* Pca2_1 HfO2 (110) slab in vacuum (8 cation layers), bulk P along [001], HF surface density of 1 per 36 Å² on each of the two faces: r2SCAN+rVV10 (remark: not checked against measurements) surface energy γ (mean of both faces, relative to the crystal and free HF at 0 K) 0.76 J m⁻², E − E_ref (ref.: bulk monoclinic P21/c with isolated HF at 0 K) 261.1 meV per cation, E_rel of the parent crystal (reference: bulk monoclinic P21/c) 44.8 meV per cation, ΔE per adsorbed HF with respect to the clean film (negative when adsorption is favored) -2.991 eV
* isolated slab with 4 metal-atom layers built from bulk P21/c Hf0.5Zr0.5O2 in the (110) orientation, plane-by-plane Hf/Zr ordering, uncovered surfaces: PBEsol on r2SCAN+rVV10 geometries (remark: not checked against measurements) surface energy γ (mean of both faces) 1.38 J m⁻², ΔE_tot w.r.t. the bulk P21/c phase 825.2 meV per cation, E_rel of the parent crystal (reference: bulk monoclinic P21/c) 0.1 meV per cation, magnitude of the vacuum potential step across the slab 0.02 eV
* t-ZrO2 (110) slab in vacuum (P42/nmc, 2 cation layers), Miller indices referred to a 3.6 × 3.6 × 5.2 Å cell, 2 H2O adsorbed per 26 Å² surface cell on each side: HSE06 on r2SCAN+rVV10 geometries (remark: the same calculation in r2SCAN+rVV10 missed its lab check) surface energy γ (mean of both faces, relative to the crystal and free H2O at 0 K) -0.11 J m⁻²